Simulation summary

Calculations on the (0001) surface plane of hexagonal molybdenum indium sulfide (Mo₃InS₃) (No. 176) (11.1 Å thick film) with r2SCAN+SOC (remark: doubtful: the cells may differ in a second way, such as a distortion that only some of them made, so their differences needn't come from the stated change) yield a work function Φ of 4.64 eV.
Calculations on a neutral Ni interstitial in Y4Ni3Bi8 (P-4m2) (30-atom cell, from the pure elements) with PET-OMat-S (machine-learned potential) yield a defect formation enthalpy ΔHf of 0.04 eV.
Calculations on tetragonal ordered Sn₀.₅Si₀.₅O₂ (No. 109) with SevenNet-l3i5 (machine-learned potential) yield a maximum zone-centre vibrational frequency of the computational cell of 839.3 cm^-1.
With HSE06, we obtain for the (010) surface plane of orthorhombic yttrium scandium indium nitride (YScInN₃) (No. 59) (7.1 Å thick film) a valence band maximum below the vacuum level of 4.26 eV.
Calculations on the (100) surface of Ge2Te2S (Cmc21) (7.7 Å film) with r2SCAN yield a N(E) within ~0.2 eV of EF of 0.363 states/eV per atom.
Calculations on double perovskite In₂MnNiO₆ with HSE06 yield a net magnetization of 0.50 μ_B/atom.
Calculations on monoclinic Mg-Rh-Cu-Hg compound Mg₁₅Rh₃Cu₂Hg (No. 12) with r2SCAN yield a vL (polycrystal) of 4.759 km s⁻¹, a speed of sound (shear waves, polycrystal) of 2.454 km s⁻¹ and a θD from the mean sound velocity of 305.1 K.
With HSE06, we obtain for the (110) surface plane of tetragonal Sc-Rh compound ScRh₄ (No. 87) (4.3 Å thick film) a N(E) within ~0.2 eV of EF of 0.454 states/eV per atom.
Calculations on SrBaCaNSb (Pmmm) with PBEsol yield a θD from the mean sound velocity of 301.9 K.
With vdW-DF-C09, we obtain for Pt3TeSe3S2 (Cm) (remark: doubtful: it includes the strain energy of another functional's geometry) an enthalpy of formation of -0.36 eV per atom.
With r2SCAN, we obtain for Te substituting for Se (next to 3 Cu and 1 Ti) in TiCu6GeSe8 (I-4m2) (1 in 16) a lattice constant a of 7.857 Å, a cell length c of 11.16 Å, a mean dopant–neighbour distance over the 4 closest atoms of 2.583 Å and a volume change per atom of 1.187 %.
Calculations on the neutral V_{Ta} defect in hexagonal Ta-Ru-Co compound TaRuCo (No. 194) (vs. pure elements, 36 atoms/cell) with MACE-MPA-0 (machine-learned potential) yield a defect formation enthalpy ΔHf of 2.82 eV.